CH₃CCH₃(ads) → CH₃CCH₂(ads) + H(ads) on Al-terminated γ-TiAl(110); RPBE//rev-vdW-DF2; reaction barrier measured from the adsorbed reactant: 1.29 eV
N adatom on Al/Sc-terminated Al₃Sc(111); rev-vdW-DF2; minimum adsorbate–surface N–Al distance: 1.83 Å; minimum adsorbate–surface N–Sc distance: 1.98 Å
4H-SiC (No. 186), Be substitutional on C (Be_C), C site with quasi-cubic stacking, spin magnetic moments of 0 μB in the +2 charge state and 1 μB in the +1 charge state, with the +1 state in a metastable atomic configuration; HSE06 + one-dimensional multiphonon theory (remark: it has rearranged away from the named sites; one charge is never the lowest (negative U); from an extrapolated curve; other routes probably dominate; such values missed their lab check badly, and real capture can be far faster); direct NMP electron capture cross section, 300 K, charge state +2: 1.7e-20 cm²; direct NMP electron capture cross section, 150 K, charge state +2: 1.1e-20 cm²; direct NMP electron capture cross section, 450 K, charge state +2: 4.3e-20 cm²; nonradiative electron capture coefficient at 300 K, direct multiphonon emission, for a center initially in charge state +2: 3.4e-13 cm³/s; Ea of the electron capture cross section around 300 K, defect initially in charge state +2: 0.04 eV
Li + I system (two neutral atoms in free space), lowest-energy electronic solution found, vs. two non-interacting atoms; scalar-relativistic r2SCAN (remark: not checked against measurements); pair interaction energy at an interatomic distance of 1.4 Å: 7.638 eV; pair interaction energy at an interatomic distance of 1.5 Å: 4.196 eV; pair interaction energy at an interatomic distance of 1.6 Å: 1.657 eV; pair interaction energy at an interatomic distance of 1.8 Å: -1.495 eV; pair interaction energy at an interatomic distance of 2 Å: -3.020 eV
Cu₂O(100) with bridging OH at an areal density of 5.6/nm², standing in for copper's native oxide, bis(ethylcyclopentadienyl)ruthenium adsorbed on a full inhibitor layer of aniline (bound by aniline + OH* → C6H6N* + H2O; 4.2 per nm²), lateral cell area 1.43 nm², under 10 Pa of gas; transition-state theory on rev-vdW-DF2//r2SCAN+rVV10 (remark: not checked against measurements; with estimated vibrations); common logarithm of the fraction of sites occupied by the intact molecule at equilibrium at 250 °C, disregarding reactions: -9.3
La-substituted wurtzite AlN (33.3% cation-site substitution), film orientation (0001), -2% biaxial strain, Al₃₂La₁₆N₄₈ simulation cell, one quasi-random structure; HSE06 on r2SCAN+rVV10 geometries (remark: this method missed its lab check); calculated band gap Eg (counting any defect levels): 3.00 eV
the (210) twin boundary in monoclinic ZrO2; DFT (r2SCAN); largest interstitial void radius, measured to the nearest nucleus: 2.17 Å
InP, Ga substitutional on P (Ga_P), total magnetic moment 2 μB for q = 0 and 1 μB for q = -1; DFT (r2SCAN) (remark: the spin is unsure; such energies were too low in their lab check); vertical emission energy for recombination of a conduction band electron with the defect in charge state 0: 0.23 eV; vertical electron photoionization energy of the defect in charge state -1: 0.66 eV; vertical transition energy for radiative hole capture, initial charge state -1: 0.37 eV; vertical optical transition energy for hole ionization at q = 0: 0.80 eV
the gas-phase dissociation SiHEt⁻ → SiEt + H⁻; ωB97M-V//ωB97X-D3(BJ) (remark: not checked against measurements); dissociation energy at 0 K: 3.17 eV
EI fragmentation Pt(PF₃)₃ + e⁻ → [PF₃]⁺ + Pt(PF₃)₂ + 2e⁻ (gas phase); B2GP-PLYP-D3(BJ)//ωB97X-D3(BJ) (remark: not checked against measurements); thermodynamic threshold (T = 0 K): 12.67 eV
CH₃NCH adsorbate on Cu(111); RPBE//rev-vdW-DF2 (remark: the same calculation in rev-vdW-DF2 missed its lab check); formation energy w.r.t. CH₄(g) + NH₃(g) + H₂(g): 3.93 eV
interstitial hydrogen just below the rhodium (111) surface, hydrogen overlayer of 14.2 atoms/nm² (8 per cell), most loosely bound atom at its most stable interstitial site within a depth of 2.15 Å, others left adsorbed; rev-vdW-DF2; vibrational wavenumber of H in the frozen host (lowest of its three modes): 654 cm-1; frequency ν of the second stiffest of the three localized H modes with the host held fixed: 741 cm-1; vibrational wavenumber of H in the frozen host (highest of its three modes): 751 cm-1
polar Pca2₁ HfO₂ containing Y on 12.5% of cation sites together with compensating O-site vacancies on 3.12% of O sites, film orientation (111), +2% biaxial strain, Hf₂₈Y₄O₆₂ simulation cell, one quasi-random structure; DFT (PBEsol) (remark: not checked against measurements); cell length a: 5.266 Å; cell parameter b: 5.102 Å; cell length c: 5.130 Å
O-precovered Ru(0001) (0.25 ML, hcp sites, 2×2), C atom (bonded to 3 H and C) of intact adsorbed BuSH, adsorbed at an areal density of 0.99/nm²; PBEsol ΔSCF on r2SCAN+rVV10 geometries (remark: its lab check passed, but had no case like this); EB(C 1s) (EF = 0, calibrated to one experimental line): 284.19 eV
gas-phase fragmentation of the Y(SiH₃)Cl₂⁻ anion to Y(SiH₃)Cl⁻ and atomic chlorine; ωB97M-V//ωB97X-D3(BJ) (remark: not checked against measurements); dissociation energy at 0 K: 5.40 eV
Ge, substitutional Y (Y_Ge), total magnetic moment 0 μB for q = +1 and 1 μB for q = 0; hybrid DFT (HSE06) (remark: it has rearranged away from the named sites; one charge is never the lowest (negative U); such barriers missed their lab check, and real ones can be far lower); Marcus-theory energy barrier to hole capture, initial charge 0: 0.00 eV